First-principles data

When Ni_Sc in ScSi(010) (Sc termination, depth 2.6 Å) (unit-cell axes c < a < b, Ni not retained on the lattice site) is calculated with rev-vdW-DF2 (remark: this method missed its lab check on pure metals), the E_f(Ni_Sc) referenced to solid Sc and FM bulk Ni is 2.28 eV and the energy of segregation from the corresponding site 4.8 Å deep to this site (negative if favorable) is -0.03 eV. We ran harmonic transition-state theory on rev-vdW-DF2 on the reaction Cu(P(CH3)3)(Cp)* → Cu(P(CH3)3)* + (Cp)* on Al/Cu-terminated θ-CuAl2(101) (remark: this method missed its lab check on barriers; the saddle has no imaginary mode on a rigid slab) and found that its log10 k_b (s⁻¹ per site, unit coverages) at 300 °C is 3.7 and its log10 of the reactive uptake coefficient per gas-surface collision at T = 300 °C is 0.0. When a W interstitial defect in wurtzite gallium mononitride (in the q = 0 charge state) is calculated with r2SCAN (remark: such values missed their lab check; metastable, as the same atoms form a lower defect), the initial-state N 1s core-level binding energy shift relative to the pristine crystal for an atom 3.7 Å from the defect center is 0.14 eV, the initial-state N 1s core-level binding energy shift relative to the pristine crystal for an atom 4.2 Å from the defect center is 0.21 eV and the initial-state N 1s core-level binding energy shift relative to the pristine crystal for an atom 4.3 Å from the defect center is -0.17 eV. We ran PBEsol on the band of the antisymmetric C-H stretch of CH3 bonded to N (the higher in wavenumber of 2 such; 3 modes per cell) at the reacting site after the step N-H* + Hf(NEtMe)4 → N-Hf(NEtMe)3* + HNEtMe on Si(100)-(2×1), with one NH2 and one H on each dimer, and every NH2 on the same side of the row (1.2 nm² cell) (remark: not checked against measurements; the product may have lower forms; rough, from few k-points) and found that its IR band intensity per simulation cell (sum over both field directions parallel to the surface) is 91 km/mol. We ran r2SCAN on a Zn atom (bonded to 4 O and 1 H; to 5 O without the defect; 1.76 Å from the defect) at an O vacancy with one H 2.9 Å away (charge -1; as H on metal; the missing O was bonded to 1 In, 1 Ga and 2 Zn; the metals nearest to the vacant site are Ga at 1.7 Å, In at 1.9 Å, Zn at 2.2 Å, Zn at 2.3 Å and In at 3.6 Å) in amorphous InGaZnO_x (In/Ga/Zn molar ratio 3/2/1) (remark: not checked against measurements; a learned potential made the glass; it may ionize in a larger cell; metals trap two of the electrons, and in HSE06 such forms are almost never as stable as charge +1; without the cell's charged background, about 0.2 eV higher per unit of positive charge; with the core hole its sign may differ) and found that its initial-state Zn 1s core-level binding energy shift relative to the Zn average in the defect-free film is 0.25 eV and its initial-state Zn 1s core-level binding energy shift relative to the same atom in the defect-free structure is 0.34 eV. We ran optB88-vdW//rev-vdW-DF2 on the reaction Mo((CH3)3CN)2(N(CH3)2)2* → Mo((CH3)3CN)2(CH3NCH2)(N(CH3)2)* + H* on Si-terminated tetragonal MoSi2(112) precovered with 4.8 H per nm² (slab area 1.65 × 10⁻¹⁴ cm² per cell) (remark: the same calculation in rev-vdW-DF2 missed its lab check on clean surfaces' barriers; the barrier may be far too high, as the path may not begin at the reactant's lowest pose; the surface itself rearranges; the layer rearranges into a higher form than its reference, and a lower one may exist) and found that its forward barrier E_a,fwd, referenced to the adsorbed reactant is 1.08 eV, its E_TS relative to the gas-phase reactant is -1.90 eV and its difference in gas-referenced transition-state energy between the covered and clean surfaces (covered − clean) is -0.03 eV. We ran r2SCAN on a free-standing 1.09 nm thick (112) film of NbP (niobium monophosphide) (No. 109) (asymmetric slab of 10 atomic layers, ordered O adlayer of 3.4 atoms/nm² on the Nb-terminated top surface, T = 300 K, transport along [1-10]) (remark: not checked against measurements) and found that its ballistic Landauer conductance per width is 1.97 G₀/nm, its specific ballistic conductance G_b/A is 0.139 ×10¹⁵ S/m², its bulk-normalized ballistic conductance per area is 2.11 and its conductivity relative to bulk at the same constant relaxation time is 0.639. When subsurface interstitial O under the Si/Ti-terminated Ti5Si3(0001) surface (the most weakly bound atom of an adsorbed layer of 10.4 O atoms/nm² (5 per cell), with the others left on the surface, most stable site 2.15 to 4.3 Å deep) is calculated with rev-vdW-DF2, the vertical offset of O above the highest atoms of the clean substrate is -3.86 Å, the nearest O–Ti separation is 2.16 Å, the d(O–O) to the nearest other atom of the adlayer is 4.95 Å and the Bader charge on O is -1.37 e. We ran ωB97M-V//r2SCAN+rVV10 on the etch step *TiF + *O + HF(g) + H2O(g) → *TiF-F + *O-H + H2O(g) (HF splitting its H-F bond over TiF and O, with H2O as the proton's relay) on F-terminated rutile TiO2(110) with terminal and bridging fluorine densities of 5.2 and 5.2 nm⁻², respectively (periodic surface cell, 1.15 nm² in area) (remark: not checked against measurements; a higher saddle may lie on the way; sensitive to the slab's thickness; the product is barely a minimum; the saddle covers only a later part of the step; the saddle covers only part of the step; the surface is metastable, as it has a lower form) and found that its reverse activation barrier relative to the adsorbed products is 0.06 eV. We ran RPBE//rev-vdW-DF2 on the surface reaction N2O_ads → N2_ads + O_ads on Mo(110) with 10.7 × 10¹⁴ cm⁻² of preadsorbed CO (slab area 1.12 × 10⁻¹⁴ cm² per cell) (remark: the layer rearranges into a higher form than its reference, and a lower one may exist; any barrier to entering the layer is left out) and found that its E_TS relative to the gas-phase reactant is 0.59 eV. When the reaction NiCl2* + pyridine(g) → NiCl2(py)* (py = pyridine) at a top Ni atom (originally bonded to 5 O) on NiO(100) at zero adsorbate coverage (periodic surface cell, 1.38 nm² in area) is calculated with HSE06-D3(BJ)//r2SCAN+rVV10 (remark: not checked against measurements), the reaction energy of ligand uptake is -1.40 eV. When a substitutional Pt impurity at the Zn site in ordered Mg0.125Zn0.875Se (No. 216) (ordered alloy, Wyckoff position 4b, coordinated by 4 Se at an average distance of 2.47 Å) is calculated with r2SCAN with HSE06 band edges (remark: a charge may not be stable), the lowest thermodynamically stable charge state is -2 e. When an fcc Cu bicrystal with substitutional Ti at its Σ5 (210)[001] symmetric tilt boundary (coverage of 1 Ti per 0.14 nm² of grain boundary, strained in tension perpendicular to the boundary at 0 K without Poisson contraction, 30-site bicrystal supercell with a smallest lateral dimension of 3.6 Å and boundaries separated by 12 Å) is calculated with RPBE (remark: not checked against measurements; a rearranged structure's, as its atoms slid first; usually a few % past an instability), the maximum normal stress in a first-principles tensile test is 13.2 GPa. When a Zn atom (bonded to 4 O at 1.94 to 2.09 Å) in amorphous InGaZnO4 (cooled at 3 K/ps) (defect-free, quenched sample 6) is calculated with LAK on r2SCAN geometries (remark: such values missed their lab check; a learned potential made the glass; the sign means little, as η is near 1), the C_Q (e²qQ/h) of ⁶⁷Zn is -12.3 MHz. When the Si–N bond-breaking reaction between HF and SiF2-NH in the Si3N4 model ring SiF2NH(SiH2NH) under aqueous conditions (3 extra explicit H2O, [etchant] = 1 M, associative pathway) is calculated with r2SCAN-D4/SMD//B3LYP-D4 (remark: this method missed its lab check; the change with temperature is unreliable; ωB97M-V's Si-N barriers are far below those from measured etch rates), the log10(k_Eyring/s⁻¹) per bond at 80 °C with 1 mol/L etchant is 7.5. When a substitutional S impurity at the O site in macedonite (lead(II) titanate) (at the 1b position with 1 titanium neighbors averaging 1.76 Å away, atoms exchanged with the elements in their pure form) is calculated with HSE06 (remark: an unsure finite-size correction; not checked against measurements), the formation energy E_f of the defect with charge +6 for a Fermi level at the top of the valence band is -0.22 eV. We ran r2SCAN+rVV10//rev-vdW-DF2 on Rh(acac)(CO)2 adsorbed on Rh(211) precovered with 7.9 O per nm² (1.78 nm² cell, acac: acetylacetonate) (remark: the same calculation in rev-vdW-DF2 missed its lab check on clean surfaces; the surface itself rearranges; the slab's lower magnetic state isn't used) and found that its adsorption energy, with more negative values meaning stronger binding is -2.02 eV. We ran RPBE on diffusion of the pair of substitutional P and a vacancy on Al sites along the coincidence interface of Al3Sc(111) with Ta-terminated WC-type TaN(0001) (matched at 1:4 surface cells, rotated by 0°, TaN strained by -1.6% and -1.6%) (remark: the same calculation in r2SCAN missed its lab check; an idealized interface) and found that its E_segr vs the same defect in bulk Al3Sc (<0 = bound) is -0.08 eV. We ran ωB97X-D3(BJ) on the transition state for the gas-phase protolysis reaction AlH(CH3)2 + HBr → AlH(CH3)Br + CH4 (via the spin-singlet route) and found that its breaking Al–C bond length is 2.03 Å, its Mayer bond order for the Al-C bond being cleaved is 0.85, its breaking H–Br bond length is 1.54 Å, its Mayer bond order for the H-Br bond being cleaved is 0.68, its d(Al–Br) of the forming bond is 2.66 Å and its Mayer bond order of the developing aluminum–bromine bond is 0.39. When P on Si's site near the interface of SiO2 on the polar faces of 4H-SiC (3.2 Å into the 4H-SiC from interface 1, the Si face, (0001), of 4H-SiC against SiO2) is calculated with TASK (remark: one site in one model; shallow levels aren't counted), the charge state stable throughout the bandgap of 4H-SiC is 1 e. We ran r2SCAN+rVV10 on the reaction AsH3(g) → AsH2* + H* (dissociative adsorption; AsH2 goes to the In atom and H to the P atom) at two bonded surface atoms (bare In and bare P) on clean InP(111)A-2×2 (1.80 nm² cell) (remark: this method missed its lab check on barriers) and found that its barrier height referenced to the adsorbed state is 0.85 eV, its E_TS − E(separated reactants) is 0.47 eV and its reverse activation barrier E_a(rev) is 1.33 eV. We ran r2SCAN+rVV10//rev-vdW-DF2 on CHCHCCH adsorbed on the Ir(100) surface (remark: the same calculation in rev-vdW-DF2 missed its lab check) and found that its ΔE_form (ref. CH4(g) and H2(g)) is 2.99 eV. When a Si dangling bond (backed by two Si and one Ge, a model of the Pb1 centre) near the interface of SiO2 on pseudomorphic Si0.5Ge0.5(001) with the in-plane lattice constant of Si (1.0 Å into the Si0.5Ge0.5 from interface 1, total charge 0, reaction: Si• + H2O → Si-OH + H) is calculated with LC-ωPBE (remark: one path at one site in one model; the bonds that change differ from those named; the released atom ends up bonded, not free; an end point may not be fully relaxed; the products have a lower arrangement; the end differs between HSE06 and r2SCAN; not checked against measurements), the backward barrier is 1.35 eV and the energy of reaction (final minus initial state) is 0.48 eV. We ran rev-vdW-DF2 on near-surface F diffusion into the Si-terminated PtSi(011) slab (b<a<c, 1.3 F/nm², from the preferred site on the surface down to the preferred site no deeper than 2.37 Å) (remark: not checked against measurements; the saddle leads to a state with a displaced host atom) and found that its overall activation energy (no ZPE) is 4.32 eV, its ΔE_ZPE (transition state minus initial state) is -0.01 eV and its ν_0(300 °C) is 2.1e+12 s⁻¹.